Computed values

According to PET-OMat-S (machine-learned potential), HfSnGe₂ (space group P3m1, #156) has a V/N of 29.4 Å³ per atom.
At the PBEsol level, half-Heusler TiPtGe (space group F-43m) (+2% uniaxial strain along [111]) shows a V/N of 17.4 Å³ per atom.